DFT results

The band of the bend of CH bonded to two C and Ir (mixed with the bend of CH bonded to two C and Pt; C-C stretch of CH bonded to two C and Pt; the highest in wavenumber of 6 such; one mode per cell) at the reacting site after the step Pt(MeCp)Me3 → Pt(MeCp)Me2* + Me* on bare Ir(111) (1.0 nm² cell) was studied in DFT (PBEsol) (remark: such values missed their lab check in r2SCAN+rVV10; other bonds also changed, which the equation doesn't show; the product may have lower forms), where its harmonic frequency equals 1236 cm⁻¹. the reaction HfCp2NCl* + H* → HfCp2N* + HCl* on Hf/N-terminated HfN(100) was studied in r2SCAN+rVV10//rev-vdW-DF2 (remark: the same calculation in rev-vdW-DF2 missed its lab check; a much lower path may exist; only an estimate, as no saddle converged; a reactant or product has no intact minimum), where its activation energy E$_{a}$ (reference: reactants adsorbed separately) equals 3.68 eV. A Cl atom (bonded to Al; accepting an H bond from O; one of 2 alike) of intact adsorbed AlCl3 on hydroxylated monoclinic HfO$_{2}$ (001) facet with 7.6 μ-OH groups per nm² (at a coverage of 0.95/nm²) was studied in PBEsol ΔSCF on r2SCAN+rVV10 geometries (remark: not checked against measurements; at best metastable, as a reacted form is lower), where its Cl 2p3/2 binding energy shift relative to Cl bonded to Al in gas-phase AlCl$_{3}$ equals -2.18 eV. Substitutional Pd on the Zr site (PdZr) in HfZrO$_{4}$ (space group P2$_{1}$) (alloy with ordered site occupancies) was studied in HSE06 hybrid DFT (remark: this charge state isn't settled), where its closest palladium–oxygen distance, charge state +4 equals 1.92 Å, its Pd displacement from the ideal lattice site, charge state +4 equals 0.49 Å, its closest palladium–oxygen distance, charge state +2 equals 1.93 Å, its Pd displacement from the ideal lattice site, charge state +2 equals 0.33 Å, its closest palladium–oxygen distance, charge state 0 equals 1.97 Å and its Pd displacement from the ideal lattice site, charge state 0 equals 0.35 Å.